{"compound": "P3SbSn2Zn2", "space_group": "C2, #5", "system": "(001) face", "method": "r²SCAN", "surface energy [J/m²]": 0.65}
{"compound": "BaCaGe", "space_group": "Pnma, #62", "system": "(100) face", "method": "r²SCAN", "surface energy [J/m²]": 0.57}
{"compound": "NOTi4", "space_group": "Fdd2, #43", "system": "(120) face", "method": "r²SCAN", "surface energy [J/m²]": 2.17}
{"compound": "Cs2Li2O4Ti", "space_group": "P-1, #2", "system": "(100) face", "method": "r²SCAN", "surface energy [J/m²]": 0.38}
{"compound": "Mn3WO6", "space_group": "R-3", "system": "(12-32) surface", "method": "r²SCAN", "remark": "perhaps lowered by a distortion", "surface energy [J/m²]": 0.88}
{"compound": "Br2GeSr3", "space_group": "C2/m, #12", "system": "(131) face", "method": "r²SCAN", "surface energy [J/m²]": 0.39}
{"compound": "Ca2YIr4Ge4", "space_group": "I-42m", "system": "(211) surface", "method": "r²SCAN", "surface energy [J/m²]": 1.40}
{"compound": "Co2PbZr2", "space_group": "Cmmm, #65", "system": "(010) face", "method": "r²SCAN", "surface energy [J/m²]": 1.23}
{"compound": "Y2TeO6", "space_group": "P212121", "system": "(120) surface", "method": "r²SCAN", "surface energy [J/m²]": 1.22}
{"compound": "Ba2CdTe3", "space_group": "Pnma, #62", "system": "(101) face", "method": "r²SCAN+rVV10", "surface energy [J/m²]": 0.48}
{"compound": "silicon oxide phosphate", "space_group": "R-3, #148", "system": "(10-14) face", "method": "r²SCAN+rVV10", "remark": "perhaps lowered by a distortion", "surface energy [J/m²]": 1.65}
{"compound": "BiCaNa", "space_group": "P-62m, #189", "system": "(21-31) face", "method": "r²SCAN", "remark": "may be polar", "surface energy [J/m²]": 0.58}